Simulation summary

Compound & Symmetry & System & Theory & Remark & Result \\
\hline
BuNH2 adsorbed on bare α-MoO3(010) & - & coverage 0.77 per nm², intact & r2SCAN+rVV10 & - & minimum N-Mo distance between adsorbate N and surface Mo 2.29 angstrom; closest H···O hydrogen-bonding contact, adsorbate N-H as donor 2.18 angstrom; largest Δd(C-N) on adsorption 0.027 angstrom \\
vacant O site in amorphous In–Zn oxide (In:Zn = 1:1) & - & averaged across samples & HISS & a learned potential made the glass; not checked against measurements; some of its traps are shallow in r2SCAN, and may ionise in a larger cell & depth of the thermodynamic transition level ε(+2/0) below the CBM, using the most stable site for each charge -0.06 eV \\
non-crystalline In–Ga–Zn oxide with [In]:[Ga]:[Zn] = 1:2:1 & - & In atom (bonded to 6 O; 3.46 Å from the defect) at an O vacancy (charge 0; the missing O was bonded to 1 Ga and 3 Zn; nearest metals Zn at 1.5 Å, Zn at 1.6 Å, Zn at 1.6 Å, Ga at 2.7 Å and In at 3.5 Å) & DFT (r2SCAN) & not checked against measurements; a learned potential made the glass; with the core hole its sign may differ & In 1s binding energy shift in the initial-state approximation, relative to the In mean in the pristine film -0.63 eV; initial-state In 1s core-level binding energy shift relative to the same atom in the defect-free structure -0.11 eV \\
initially clean, siloxane-capped alpha-quartz SiO2(0001) after adsorption of 2.8 × 10¹⁴ HBr molecules/cm² & - & lateral cell area of 1.44 nm² & HSE06//r2SCAN+rVV10 & a rebuilt layer, which a real surface needn't reach & vacuum potential energy step change from the unmodified surface, relative to the deep-slab potential -0.19 eV \\
β-Si3N4 & P63/m & C on Si's site next to a vacancy of Si, charge 0, spin 1, about C1 symmetry, nucleus: Si with 4 N at 1.70 to 1.80 Å, 1.7 Å from the atom with the most spin & PBEsol on HSE06 geometries & the ground state is unsure & net unpaired spin inside the atomic Voronoi polyhedron 0.004 electrons \\
gas-phase protolysis Si(CH3)3(N(CH3)2) + HCOOH → Si(CH3)2(N(CH3)2)(OCHO) + CH4 & - & - & ωB97X-D3(BJ) & - & length of the newly formed Si–O bond in the first product 1.72 angstrom; BO_Mayer(Si–O) of the new bond in product 1 0.99; Hirshfeld atomic charge of silicon in product 1 0.46 e; length of the newly formed H–C bond in the second product 1.10 angstrom; Mayer bond index for the H-C bond formed in the second product 1.00 \\
O(2×2)/Ru(0001) surface with hcp-site O at 1/4 ML coverage & - & Si atom (bonded to H and 3 N) of intact adsorbed SiH(NMe2)3, adsorbate coverage of 0.99 per nm² & RPBE ΔSCF on r2SCAN+rVV10 geometries & not checked against measurements; at best metastable, as a reacted form is lower & core-level Si 2p3/2 binding-energy shift (relative to Si bonded to H and 3 N in gaseous SiH(NMe2)3, after adding the adsorbate-free surface's work function) 0.30 eV \\
MgCl2(s) & R-3m & etch reaction MgCl2(s) + Hacac(g) → MgCl(acac)(g) + HCl(g) & ωB97M-V//r2SCAN+rVV10 & only r2SCAN+rVV10 has a lab check's verdict & overall reaction energy, normalized per atom removed 1.99 eV \\
otherwise H-covered Si(001)-2×1 & - & band of the symmetric Si-H stretch of SiH3 bonded to Ge (one mode per cell) at the reacting site after the step SiH3Cl(g) → SiH3* + Cl* (at the two atoms of one dimer (bare Ge and bare Ge)), 2.4 nm² cell & r2SCAN+rVV10 & not checked against measurements; this method's intensities are noisy on Si and Ge, and weak ones by twofold or more; the product may have lower forms & surface-normal component of the infrared intensity per cell 15 km/mol \\
gaseous CHCl2I & - & name: dichloroiodomethane & ωB97M-V//ωB97X-D3(BJ) & - & I 5p contribution to the orbital from which the electron is removed in vertical ionisation 89 %; Cl 3p contribution to the orbital from which the electron is removed in vertical ionisation 11 %; root-mean-square radius of the orbital emptied on vertical ionisation 1.7 angstrom \\
cleavage of the Si–Si bond in the Si cluster model Si(OH)3-SiH3 by HF in water & - & 3 extra explicit H2O, [etchant] = 1 M, associative alternative to the lowest pathway found & DLPNO-CCSD(T)/CBS//B3LYP-D4 plus ωB97M-V/SMD solvation & this method missed its lab check & maximum Gibbs energy rise from the reactants or any minimum to a later transition state at 25 °C 86.6 kJ mol⁻¹ \\
hafnon (hafnium(IV) silicate) & - & point defect N_O, charge +2, spin 1/2, about C1 symmetry, nucleus: Hf with 7 O at 2.01 to 2.46 Å and 1 N at 2.19 Å, 2.19 Å from the atom with the most spin & PBEsol on HSE06 geometries & a lower, rearranged state exists; the isotropic part lacks core polarization & ¹⁷⁷Hf Fermi contact hyperfine interaction -10.3 MHz; ¹⁷⁷Hf anisotropic hyperfine parameter b (A∥ = a + 2b) -0.44 MHz \\
RhAl (rhodium aluminide) & Pm-3m, no. 221 & point defect C_i, energetically preferred site, C with 2 Al and 4 Rh neighbors, CH4 as the C source, H2 released & RPBE on rescaled r2SCAN geometries & not checked against measurements & E_sol (no ZPE) 5.47 eV; zero-point-corrected dissolution energy (zero-point term from r²SCAN) 4.95 eV \\
non-crystalline In–Ga–Zn oxide with [In]:[Ga]:[Zn] = 2:1:3 & - & O atom (bonded to 2 Ga and 1 Zn at 1.82 to 1.98 Å), quenched, defect-free, sample ID 2 & DFT (r2SCAN) & such values missed their lab check; a learned potential made the glass & ¹⁷O quadrupole coupling C_Q (eQV_zz/h) 4.40 MHz; ηQ 0.37 \\
(110) face of bare molybdenum & - & ordered monolayer of the amine C12H27N (R-NH2 → RNH2*, R = dodecyl) & r2SCAN+rVV10 on rev-vdW-DF2 geometries & not checked against measurements; a small difference, which magnifies errors & energy change per molecule added on taking the packing density from 3.58 to 4.09 per nm² (negative if energy is released) -1.5 eV; energy change per molecule added on taking the packing density from 4.09 to 4.77 per nm² (negative if energy is released) -1.6 eV \\
H interstitial near the amorphous HfO2/amorphous In3GaZn2O8 interface & - & host a-HfO2, depth from interface 1: 0.6 Å, bonded neighbors: 1 O at q = +1, 2 Hf and 1 Zn at q = -1 & hybrid DFT (HSE06) & one site in one model; shallow levels aren't counted & q for E_VBM ≤ EF ≤ E_CBM in a-In3GaZn2O8 1 e \\